aluminium diboride (P6/mmm), +2% [1-100] uniaxial strain by r2SCAN => lattice constant c 3.268 Å, density 3.127 g/cm³, mean distance to the nearest neighbour 1.951 Å, shortest distance from B to its first shell of neighbours 1.735 Å, longest distance from B to its first shell of neighbours 1.760 Å, mean transverse strain -0.134 %; vs measured: unstrained AlB2 (C32, P6/mmm): a = 3.005, c = 3.257 Å; unstrained AlB2 (P6/mmm): density 3.2 g/cm³ (specific gravity)